DFT-r2SCAN run on Co₃NdP₂ [Pmmn] finished: orbital-resolved DOS at E_F for Nd 5d (eV⁻¹ per Nd atom) = 0.45, orbital-resolved DOS at E_F for Co 3d (eV⁻¹ per Co atom) = 0.59, orbital-resolved DOS at E_F for P 3p (eV⁻¹ per P atom) = 0.20
DFT-r2SCAN run on ordered Hf₀.₅Zr₁.₅InC [P3m1] finished: orbital-resolved DOS at E_F for Hf 5d (eV⁻¹ per Hf atom) = 0.35, orbital-resolved DOS at E_F for Zr 4d (eV⁻¹ per Zr atom) = 0.40, orbital-resolved DOS at E_F for In 5s (eV⁻¹ per In atom) = 0.031, orbital-resolved DOS at E_F for In 5p (eV⁻¹ per In atom) = 0.12, orbital-resolved DOS at E_F for C 2p (eV⁻¹ per C atom) = 0.029
r2SCAN+rVV10 run on Sr3Pd4Sb4 [Pmmm] finished: orbital-resolved DOS at E_F for Sr 4d (eV⁻¹ per Sr atom) = 0.22, orbital-resolved DOS at E_F for Pd 4d (eV⁻¹ per Pd atom) = 0.17, orbital-resolved DOS at E_F for Sb 5s (eV⁻¹ per Sb atom) = 0.022, orbital-resolved DOS at E_F for Sb 5p (eV⁻¹ per Sb atom) = 0.37
r2SCAN+rVV10 run on BaYbCdP2 [Cmc21] finished: orbital-resolved DOS at E_F for Ba 5d (eV⁻¹ per Ba atom) = 0.013, orbital-resolved DOS at E_F for Yb 5d (eV⁻¹ per Yb atom) = 0.011, orbital-resolved DOS at E_F for Yb 4f (eV⁻¹ per Yb atom) = 0.94, orbital-resolved DOS at E_F for Cd 4d (eV⁻¹ per Cd atom) = 0.001, orbital-resolved DOS at E_F for P 3p (eV⁻¹ per P atom) = 0.009